crystal & system & method & remark & result \\
\hline
CH$_3$CH$_2$C(a) → CH$_3$CHC(a) + H(a) on the Ru(10-15) facet & - & r²SCAN+rVV10//rev-vdW-DF2 & not checked against measurements & ΔE of reaction with adsorbates at infinite separation -0.55 eV \\
a-InGaZnO (In:Ga:Zn = 3:1:2) & H atom (neighbours In at 1.95 Å (which has 5 O), In at 2.14 Å (5 O), In at 2.43 Å (5 O); nearest O at 2.59 and 2.69 Å) at an O vacancy holding one H (charge +1; as H on metal; the missing O was bonded to 4 In; nearest metals In at 2.1 Å, In at 2.3 Å, In at 2.3 Å, In at 2.5 Å and Ga at 3.5 Å) & r2SCAN & such values missed their lab check, which had only other elements; a learned potential made the glass & ²H quadrupole coupling constant C_Q 0.034 MHz; asymmetry η$_Q$ of the quadrupole coupling tensor 0.32 \\
dissociation of adsorbed Ta(C$_2$H$_5$)Br$_4$ into adsorbed TaBr$_4$ and C$_2$H$_5$ on the Al-terminated Al$_3$Ta(110) surface & - & rev-vdW-DF2 & this method missed its lab check; the barrier may be too low, as DFT didn't follow the whole path & activation energy from the adsorbed reactant 0.20 eV \\
the reaction SiF2I2* → SiFI2* + F* on Si-terminated NbSi2(10-12) & - & r²SCAN+rVV10//rev-vdW-DF2 & not checked against measurements & ΔE of reaction with adsorbates at infinite separation -0.79 eV \\